DFT results

[LDA] Np-Co compound NpCo2 [Fd-3m, #227]: formation energy from the elements = -0.02 eV atom⁻¹
[RPA@r²SCAN] CsRhSe2 (cesium rhodium selenide) [R-3m, #166]: formation energy from the elements = -0.81 eV atom⁻¹
[HSE06] Co-Cu-Ag-Al compound CoCuAgAl3 [I4/mmm, #139] (remark: doubtful: it includes the strain energy of another functional's geometry): formation energy from the elements = -0.18 eV atom⁻¹
[HSE06] Ru-Ag-Cu compound Ru2AgCu5 [P3m1, #156] (remark: doubtful: it includes the strain energy of another functional's geometry): formation energy from the elements = 0.26 eV atom⁻¹
[HSE06] Cr-Mg compound CrMg6 [Fm-3m, #225] (remark: not the ground state): formation energy from the elements = 0.16 eV atom⁻¹
[GGA-PBEsol] InSnSb (indium tin antimonide) [Cm, #8]: formation energy from the elements = -0.01 eV atom⁻¹
[MS-B86bl] Sr-Pd-Cd-Bi compound Sr2Pd3CdBi4 [P-4m2, #115] (remark: doubtful: it includes the strain energy of another functional's geometry): formation energy from the elements = -0.57 eV atom⁻¹
[GGA-PBEsol] Ru2As3Bi [Pm, #6]: formation energy from the elements = -0.22 eV atom⁻¹